DFT-PBEsol run on stannite Cu2ZnGeS4 [I-42m] finished: calculated largest energy gap near the Fermi level = 0.386 eV, calculated highest occupied to lowest unoccupied eigenvalue gap = 0.386 eV [observed: band gap 2.25 eV (stannite, 300 K, direct)]
HISS+SOC run on Al2InSb3 [No. 9], (0 1 0)-oriented surface, 13.3 Å film finished: IP = 5.20 eV
PET-MAD-S 1.6 (machine-learned potential) run on Pb2Cl5F [No. 107] finished: frequency of the highest optical mode at Γ in the computed cell = 352.4 1/cm
DFT-r2SCAN run on Ruddlesden-Popper Cu2K3F7, neutral fluorine monovacancy (site 3 of 3), 24-atom cell, from the pure elements finished: ΔEf = 3.56 eV
DFT-PBEsol run on Pb2SnSeTe2 [P3m1] (remark: doubtful: the gap is so narrow that the bands may be inverted) finished: electron effective mass m* = 0.11 m0
DFT-HSE06 run on GaNa5Ge2 [No. 11], cadmium-on-gallium substitution, 1 in 4 finished: calculated largest energy gap near the Fermi level = 0.303 eV, calculated highest occupied to lowest unoccupied eigenvalue gap = 0.000 eV
BEEF-vdW run on Fe9Nb2La [No. 12], hafnium-on-niobium substitution, 1 in 6 finished: density of states within about 0.4 eV of the Fermi energy = 1.082 states/eV per atom, spin polarization P close to the Fermi level = -18.11 %, total spin magnetic moment of the cell = 43.81 μ_B, largest atomic spin magnetic moment = 2.221 μ_B
DFT-HSE06 run on SrMg2PtIn [I4mm], (100) surface, 6.6 Å film finished: density of states within about 0.2 eV of the Fermi energy = 0.479 states/eV per atom
DFT-HSE06 run on In4ScN5 [No. 87], (1 0 0)-oriented surface, 3.6 Å film (remark: doubtful) finished: calculated band gap = 0.23 eV
HISS+SOC run on KBrF6 [No. 166], (11-20)-oriented surface, 7.7 Å film finished: calculated smallest direct gap = 5.785 eV
LAK run on CaMnGe2O7 [C2], Pb substituting for Ge, 1 in 6 finished: total spin magnetic moment of the cell = 9 μ_B, largest atomic spin magnetic moment = 2.856 μ_B
PBEsol+SOC run on Sn2Hf2S3Se5 [No. 156], neutral hafnium monovacancy (next to 6 Se), 36-atom cell (remark: doubtful: the moment doesn't fit the electron count, so bands are partly filled on this k-mesh) finished: total spin magnetic moment of the cell = 1.141 μ_B, largest atomic spin magnetic moment = 0.123 μ_B, maximum absolute m_orb over all atomic sites = 0.001 μ_B
DFT-PBEsol run on HgAsP [P3m1], (11-20) surface, 7.0 Å film finished: IP = 4.71 eV
PBEsol+D3 run on Sr2TeH2 [I4/mmm], (100) surface, 12.3 Å film finished: E_vac − E_CBM = 1.98 eV
DFT-PBEsol run on IrCs2OCl5 [No. 63], neutral native chlorine interstitial, 36-atom cell, from the pure elements finished: ΔEf = 0.07 eV
DFT-PBEsol run on ZrScP2 [No. 166], (11-20)-oriented surface, 7.4 Å film finished: surface energy σ = 1.74 J m⁻²
PET-OMat-S+D3(BJ) (machine-learned potential) run on InGa3Al6As6Sb4 [C2] finished: bulk elastic modulus = 60 GPa
SOGGA run on InCu2Pd8 [No. 12], (1 0 0)-oriented surface, 19.8 Å film finished: density of states within about 0.2 eV of the Fermi energy = 0.977 states/eV per atom
DFT-PBEsol run on Rh2TiSi [No. 139], neutral silicon monovacancy, 32-atom cell finished: density of states within about 0.4 eV of the Fermi energy = 0.407 states/eV per atom
DFT-r2SCAN run on ZrTiB4 [P6/mmm], Nb substituting for Ti, 25% Nb finished: cell parameter a = 3.106 Å, lattice parameter c = 6.808 Å, doped-site bond distance d_avg, averaged over the 12 nearest neighbours = 2.417 Å, atomic volume change ΔΩ/Ω0 = 0.923 %
DFT-HSE06 run on Sn2Pb3S5 [No. 12], (0 1 0)-oriented surface, 8.2 Å film finished: E_vac − E_CBM = 3.18 eV
DFT-HSE06 run on SrHOBr [No. 186], (11-20)-oriented surface, 4.1 Å film finished: calculated smallest direct gap = 5.497 eV
DFT-PBEsol run on Pd7Fe2 [No. 69], (0 1 0)-oriented surface, 11.3 Å film finished: workfunction = 4.94 eV
DFT-PBEsol run on Zn2AgMg5 [No. 69], aluminum-on-zinc substitution, 1 in 8 finished: density of states within about 0.4 eV of the Fermi energy = 0.339 states/eV per atom
DFT-r2SCAN run on MoNb [No. 129], (1 0 0)-oriented surface, 6.8 Å film finished: workfunction = 4.57 eV
DFT-PBEsol run on Cu3NiPt2 [No. 141] finished: bulk elastic modulus = 218 GPa
DFT-r2SCAN run on CsF2 [No. 139], (0 0 1)-oriented surface, 17.8 Å film finished: mean nearest-neighbour (NN) spacing = 2.248 Å, vertical distance between the film's topmost and bottommost nuclei = 16.41 Å, shortest interatomic distance d_min = 1.991 Å
r2SCAN+rVV10 run on TlAsS2 [No. 2], atomically thin sheet, 2 layers finished: E_vac − E_CBM = 3.59 eV
BEEF-vdW run on WTaN2 [No. 36], (0 1 0)-oriented surface, 8.7 Å film finished: workfunction = 4.72 eV
DFT-HSE06 run on Ga6Au3Sr2 [No. 189], (10-10)-oriented surface, 20.3 Å film finished: calculated band gap = 0.00 eV
DFT-HSE06 run on MnNaO4 [No. 14], neutral manganese monovacancy, 24-atom cell, from the pure elements (remark: doubtful: it includes the strain energy of another functional's geometry) finished: ΔEf = 3.80 eV
DFT-r2SCAN run on PtB [P-3m1], (10-10) surface, 8.0 Å film finished: mean nearest-neighbour (NN) spacing = 2.019 Å, vertical distance between the film's topmost and bottommost nuclei = 5.978 Å, shortest interatomic distance d_min = 1.912 Å